Calculated properties

Sb3Ga3Se6Te2S, ultrathin sheet / GLLB-SC / hole effective mass (harmonic mean over directions) 0.387 m0
monoclinic Hf2TiSnO8 (space group P2) / PBEsol+U (remark: doubtful) / hole effective mass (harmonic mean over directions) 3.617 m0
orthorhombic Bi2SeS2 (space group Pnma) / PBEsol / hole effective mass (harmonic mean over directions) 1.190 m0 / GH 13.78 GPa / Young's modulus (Voigt–Reuss–Hill average) 36.86 GPa / maximum phonon frequency at Γ (simulation cell) 268.8 cm⁻¹ / Poisson's ratio (Voigt–Reuss–Hill average) 0.338 / speed of sound (longitudinal, polycrystalline) 2.760 km s⁻¹
fluorite CdF2 / PBEsol / hole effective mass (harmonic mean over directions) 2.739 m0
SiS2 (space group P42/nmc), sheet, 2 layers / r²SCAN+D3(BJ) (remark: doubtful) / hole effective mass (harmonic mean over directions) 0.626 m0
orthorhombic Ba3CaZn2N4 (space group Amm2) / PBE / hole effective mass (harmonic mean over directions) 0.760 m0 / maximum phonon frequency at Γ (simulation cell) 654.6 cm⁻¹
rhombohedral SnBiSbTe4 (space group R3m) / PBE+rVV10L (remark: doubtful: the gap is so narrow that the bands may be inverted) / hole effective mass (harmonic mean over directions) 0.073 m0
triclinic Na2H6SeSO10 (space group P1) / r²SCAN (remark: doubtful) / hole effective mass (harmonic mean over directions) 8.158 m0
tetragonal HfZrGe2O8 (space group P422) / PBEsol+U (remark: doubtful) / hole effective mass (harmonic mean over directions) 2.384 m0
orthorhombic Al2Ga2As3Sb (space group Pmm2) / PBE+D3 (remark: doubtful) / hole effective mass (harmonic mean over directions) 0.131 m0
Sb2S3, ultrathin sheet / PBE (remark: doubtful) / hole effective mass (harmonic mean over directions) 2.201 m0
monoclinic SnSiO4 (space group C2) / PBE (remark: doubtful) / hole effective mass (harmonic mean over directions) 3.130 m0